formula & symmetry & system & theory & result \\
\hline
Ca2La3Ge3 & P63/mcm & - & r²SCAN & K0 51 GPa \\
TiGeO₄ & Cmmm & - & r²SCAN & mean atomic volume 9.9 Å³ per atom \\
ScFe₁₅Pt₄₀ intermetallic & P1 & - & r²SCAN & magnetic moment 1.13 μB per atom \\
Zr2Se & P63/mmc & (10-13) surface & r²SCAN & E_surf 1.56 J m-2 \\
MoSCl & F4̄3m & - & r2SCAN+rVV10 & E_f -1.14 eV/atom \\
yttrium gallium sulfide Y₆GaS₄ & Cmcm & (023) facet & r2SCAN+rVV10 & E_surf 1.23 J m-2 \\
Cu₃In intermetallic & Pmmn & - & r²SCAN & mean atomic volume 13.8 Å³ per atom \\
barium molybdenum oxide Ba₂MoO₄ & I4/mmm & - & r2SCAN+rVV10 & mean atomic volume 15.5 Å³ per atom \\
cadmium aluminum bismuth telluride CdAlBiTe & Pmn2₁ & - & HSE06 & theoretical Eg 0.71 eV \\
Pr4Mg3Rh2 & P2/m & - & r²SCAN & mass per unit volume 5.76 g/cm^3; energy relative to competing phases 31 meV atom⁻¹; electronic DOS g(EF) 0.61 per eV per atom \\
Ti₃Re₂Ga intermetallic & P4/mmm & - & r²SCAN & mass per unit volume 10.65 g/cm^3; energy relative to competing phases -6 meV atom⁻¹; cohesive energy Ec 5.88 eV/atom; electronic DOS g(EF) 0.63 per eV per atom \\
potassium aluminum antimonide K₇Al₂Sb₅ & P2₁/m & - & r2SCAN+rVV10 & mean atomic volume 33.4 Å³ per atom \\